Calculated properties

## IrRh3La8 (Cm)
r²SCAN results
Ir-site Vzz: -17.8 ×10²¹ V/m²
asymmetry parameter of the electric field gradient at Ir: 0.35
modulus of the iridium nuclear quadrupole coupling e²Qq/h: 352 MHz
highest Ir NQR frequency: 179 MHz

## Rb2AuH (Cmcm)
r²SCAN+rVV10 results
Au-site Vzz: 19.6 ×10²¹ V/m²
asymmetry parameter of the electric field gradient at Au: 0.23
modulus of the gold nuclear quadrupole coupling e²Qq/h: 259 MHz
highest Au NQR frequency: 131 MHz

## La2SrSb2 (P4/mbm)
r²SCAN+rVV10 results
Sb-site Vzz: -1.47 ×10²¹ V/m²
asymmetry parameter of the electric field gradient at Sb: 0.51
modulus of the antimony nuclear quadrupole coupling e²Qq/h: 19.2 MHz
highest Sb NQR frequency: 5.52 MHz

## AlPtSr (P213)
r²SCAN results
Pt-site Vzz: 24.0 ×10²¹ V/m²
asymmetry parameter of the electric field gradient at Pt: 0.00

## Ga3IrNi2Hf3 (P-62m)
r²SCAN results
Hf-site Vzz: -3.44 ×10²¹ V/m²

## NiPt2 (Immm)
r²SCAN results
Pt-site Vzz: -1.22 ×10²¹ V/m²
asymmetry parameter of the electric field gradient at Pt: 0.83

## Au3Ni2Hf3 (P-62m)
r²SCAN results
Au-site Vzz: 29.2 ×10²¹ V/m²
asymmetry parameter of the electric field gradient at Au: 0.55
modulus of the gold nuclear quadrupole coupling e²Qq/h: 386 MHz
highest Au NQR frequency: 203 MHz

## Cr3RhIr4 (I4/mmm)
r²SCAN results
Ir-site Vzz: 6.48 ×10²¹ V/m²
asymmetry parameter of the electric field gradient at Ir: 0.48
modulus of the iridium nuclear quadrupole coupling e²Qq/h: 128 MHz
highest Ir NQR frequency: 66.4 MHz